sX-LDA predicts that As4SO7 (space group #2) has a theoretical band gap of 3.68 eV. DFT-HSE06 predicts that MgCd6Te7 (space group #160) has a theoretical band gap of 1.68 eV. DFT-r2SCAN predicts that Ta2NbVC3 (space group #8) has a reflectance at 589 nm of 51.99 %, a refractive index at 589 nm of 3.709, an extinction coefficient at 589 nm of 2.955, a refractive index at 193 nm of 2.108 and an extinction coefficient at 193 nm of 2.183. DFT-HSE06 gives In3AlGa2P3Sb3 (space group #159) a formation energy of -0.29 eV per atom. SevenNet-l3i5 (machine-learned potential) gives Ag3VSe4 (space group #215) a volume of 30.8 Å³ per atom. DFT-PBEsol predicts that Ti2GaC MAX phase (under uniaxial strain of +2.4% in the [0001] direction, other dimensions fixed) has a density of states within about 0.2 eV of the Fermi level of 0.336 states/eV per atom, an energy relative to the unstrained cell of 6.339 meV/atom and a uniaxial stress, positive in tension of 6.405 GPa. rev-vdW-DF2 gives SiS2 (space group #20) a hole mass (harmonic mean over directions) of 1.767 m_e. DFT-PBEsol predicts that Hf6RhGa2 (space group #189) has a volume of 19.0 Å³ per atom. DFT-PBEsol predicts that LaB4C4 (space group P-6m2) has a volume of 12.8 Å³ per atom. DFT-HSE06 gives A15 V3Pd (shear strain of +3.38% between the [001] and [110] directions) a theoretical band gap of 0.00 eV. In experiments on unstrained V3Pd (A15, Pm-3n), the band gap is 0 eV (a metal, no gap). DFT-HSE06 gives SrCaNI (space group #187) a bulk modulus of 49 GPa. DFT (LDA) predicts that BaZnInGa2 (space group #44) has a volume of 22.3 Å³ per atom. DFT-r2SCAN predicts that Ca2MnS3 (space group C2/m) (remark: doubtful: it includes the strain energy of another functional's geometry) has a formation energy of -1.96 eV per atom. DFT-r2SCAN gives Ga8Si3GeO4 (space group C2) (-1.5% biaxial strain in the (100) plane) a theoretical band gap of 0.00 eV. r²SCAN+D3(BJ) gives monoclinic TaTe2 (space group #12) (biaxially strained by -3% in the (100) plane) a density of states within about 0.2 eV of the Fermi level of 0.335 states/eV per atom, an energy relative to the unstrained cell of 11.87 meV/atom and a mean in-plane stress, positive in tension of -2.584 GPa. optPBE-vdW predicts that AuGa (space group #11) (remark: doubtful: it relaxed to a cell whose proportions differ from the given one's by over 8%) has a density of states within about 0.2 eV of the Fermi level of 0.303 states/eV per atom and a mean Fermi velocity of 9.870 10⁵ m/s. r²SCAN+rVV10 gives MoOBr2 (space group #12) (biaxially strained by +1.2% in the (100) plane) a density of states within about 0.2 eV of the Fermi level of 0.397 states/eV per atom, an energy relative to the unstrained cell of 5.228 meV/atom and a mean in-plane stress, positive in tension of 3.181 GPa. DFT-r2SCAN predicts that Mo8Ru (space group #139) has a volume of 15.5 Å³ per atom. CAM-B3LYP predicts that C10H12N2 (space group #14) (at p = 2 GPa) has a theoretical smallest direct gap of 7.819 eV. DFT-r2SCAN gives V2Co4PtGeSi4 (space group #107) (at p = 10 GPa) a theoretical band gap of 0.00 eV. vdW-DF-cx gives Sb2Se2S (space group #160) a volume of 26.1 Å³ per atom. DFT (LDA) predicts that MnFe2In (space group #123) has a net magnetic moment of 1.52 μB per atom. DFT-PBEsol predicts that Ti5Se4 (space group #87) has an elastic constant C33 of 171.2 GPa, an elastic constant C44 of 68.77 GPa, a Poisson's ratio (Hill average) of 0.265, a longitudinal speed of sound in a polycrystal of 5.288 km/s, a transverse speed of sound in a polycrystal of 2.989 km/s and an elastic Debye temperature of 381.1 K. DFT-HSE06 gives ZrPd (space group #129) (remark: without LO-TO splitting) a highest zone-center phonon frequency of 212 cm⁻¹.